Calculations on ScNiMg [P-62m] with LDA (remark: doubtful: it includes the strain energy of another functional's geometry) yield an E_f of -0.18 eV atom⁻¹.

Calculations on Al1 Li1 Mg2 Se4 [I-4] with PET-MAD-S 1.6 (machine-learned potential) yield a lowest zone-center optical phonon frequency (negative if imaginary) of 84.01 cm-1.

With PBEsol, we obtain for Sr3SeTe2 [P-3m1] a ρ_calc of 4.883 g/cm^3, a mean nearest-neighbour distance of 3.214 Å, a lattice constant a of 4.569 Å, a cell length c of 11.23 Å and a mean distance between the strontium site and the 6 closest atoms of 3.236 Å.

Calculations on Ga1 La4 Mg1 [P4/mmm] with PET-MAD-S 1.6 (machine-learned potential) yield an E_f of -0.24 eV atom⁻¹.

Calculations on Ag1 Cl4 In1 [I-4] (at 6 GPa) with HSE06 (remark: doubtful: it relaxed to a cell whose proportions differ from the given one's by over 8%; without LO-TO splitting) yield a highest Γ-point phonon frequency of 339 cm-1.

With r2SCAN, we obtain for C2 Ge2 Hf3 Ti1 [P3m1] a resistivity ρ at 300 K of 28.3 μΩ·cm.

With HISS, we obtain for Au1 Te2 Ti6 [P-62m] (remark: doubtful: the average over energy may be far from the value at the Fermi level itself, and can even change the other way) a DOS near EF (about ±0.2 eV) of 0.243 states/eV per atom.

Calculations on Mo1 S2 Se2 W1 [P-6m2] with BEEF-vdW yield an elastic modulus C33 of 20.00 GPa, an elastic modulus C44 of 4.83 GPa and a Poisson's ratio (Hill) of 0.225.

Calculations on Ge2 I6 Mn1 [C2/m] with r²SCAN+rVV10 yield a maximum spin magnetic moment on a single atom of 4.630 μ_B.

Calculations on Ag1 Au1 In2 Te4 [Fmm2] with mBEEF yield an effective mass of electrons of 0.26 m_0.

Calculations on B1 Ga1 In1 P3 [P63mc] (-3% biaxial strain in the (0001) plane) with PBEsol (remark: without LO-TO splitting) yield a highest Γ-point phonon frequency of 684 cm-1.

With r²SCAN+D3(BJ), we obtain for InNbO4 (indium orthoniobate) [Pnc2] (+1.2% biaxial strain in the (001) plane) a theoretical smallest direct gap of 3.757 eV.

Calculations on LaNbO4 [P4/nbm] with r2SCAN yield a lowest zone-center optical phonon frequency (negative if imaginary) of 39.63 cm-1.

With PBEsol, we obtain for ZrMo2O8 [Pmn21] (+1% uniaxial strain along [010]) a static relative permittivity of 12.3.

Calculations on Ba1 Cd1 F4 [Cmcm] with MS-B86bl (remark: doubtful: it includes the strain energy of another functional's geometry) yield an E_f of -2.83 eV atom⁻¹.

With rev-vdW-DF2, we obtain for Cl1 P1 Se1 [R3m] a lowest zone-center optical phonon frequency (negative if imaginary) of 113.6 cm-1.